Calculated properties

the ZnAuNi2(100) surface (Pmmn) (4.2 Å slab) was studied in LDA (remark: doubtful: it includes the strain energy of another functional's geometry), where its E_surf equals 2.19 J m⁻².